Simulation summary

compound  symmetry  system  method  remark  result
Cu2 Se2 Sn1 Te2 Zn1  Fmm2  neutral Zn-on-Cu antisite (Zn<sub>Cu</sub>), 32 atoms per supercell  LDA  -  density of states N(E) averaged over approximately E<sub>F</sub> ± 0.4 eV 0.209 states/eV per atom
Ca1 Mg3  P6<sub>3</sub>/mmc  (10-11)-oriented surface, 7.9 Å thin film  PBEsol  -  E<sub>vac</sub> − E<sub>F</sub> 3.46 eV
Nb2 Si10 Ta1 W2  Fmmm  -  r2SCAN-L  doubtful: it includes the strain energy of another functional's geometry  E<sub>f</sub> -0.26 eV/atom
Fe2 Ni1 Pt3  P4/mmm  (110)-oriented surface, 7.6 Å thin film  r²SCAN  -  surface energy per unit area 2.28 J m⁻²
V5Se4  I4/m  Pt substituting for V (12-fold site), 1 in 15  PBEsol  -  density of states N(E) averaged over approximately E<sub>F</sub> ± 0.4 eV 0.772 states/eV per atom
Al2B5N7  Cm  neutral Al vacancy, 70-atom cell  DD-r2SCANH  -  calculated ε(lowest unoccupied) − ε(highest occupied) 0.758 eV; net spin magnetic moment per cell 3 Bohr magnetons; highest spin moment of any atom 0.506 Bohr magnetons
Nb2Ru6B  Fm-3m  -  HSE06  -  calculated band gap 0.00 eV
cubic Cs<sub>2</sub>NaBiCl<sub>6</sub>  -  O replacing Cl (O<sub>Cl</sub>), 1 in every 18 substituted  LDA  -  substitution energy 2.04 eV
Si2Sb2TeS5  P1  -  HSE06+D3(BJ)  doubtful: it includes the strain energy of another functional's geometry  excess enthalpy over a mechanical mixture of R-3 SiSbTe<sub>3</sub> and R-3 SiSbS<sub>3</sub> 5.864 meV/atom
Br1 Cs1 Ge1 I2  P1  neutral Cs vacancy (V<sub>Cs</sub>), 30 atoms per supercell  HSE06  -  calculated maximum bandgap in the neighbourhood of the Fermi energy 0.802 eV; calculated ε(lowest unoccupied) − ε(highest occupied) 0.000 eV
Ba1 In9 Ir2  P6/mmm  Zn replacing In (Zn<sub>In</sub>) (10-fold site), 1 in every 18 substituted  r2SCAN+SOC  -  density of states N(E) averaged over approximately E<sub>F</sub> ± 0.4 eV 0.207 states/eV per atom
Mo4 Ta2 Ti5 W1  I4/mmm  -  r²SCAN  doubtful: the cell and its end members may not have kept one structure  excess enthalpy over a mechanical mixture of P4/mmm TaW<sub>3</sub>Mo<sub>2</sub> and P4/mmm TaTi<sub>3</sub>Mo<sub>2</sub> 14.27 meV/atom
Ag2 Al1 Mn1 S4  I-4  neutral Ag vacancy (V<sub>Ag</sub>) (site 2 of 2), 32 atoms per supercell  LDA  doubtful: the average over energy may be far from the value at the Fermi level itself, and can even change the other way  density of states N(E) averaged over approximately E<sub>F</sub> ± 0.4 eV 0.376 states/eV per atom
Al1 As1 Ga1 Sb1  R3m  (11-20)-oriented surface, 8.4 Å thin film  PBEsol  -  surface energy per unit area 0.59 J m⁻²
Ca1 Si1 Sr1  P4/nmm  -  SevenNet-l3i5 (machine-learned potential)  -  isotropic shear modulus μ (Hill approximation) 17.01 GPa; Hill Young's modulus E<sub>H</sub> 43.71 GPa; single-crystal elastic constant C11 63.73 GPa; single-crystal elastic constant C12 9.40 GPa; single-crystal elastic constant C13 24.90 GPa; single-crystal elastic constant C33 60.67 GPa
Pt1 Si2 Zr1  Cmcm  (001)-oriented surface, 7.8 Å thin film  r2SCAN+SOC  -  E<sub>vac</sub> − E<sub>F</sub> 4.45 eV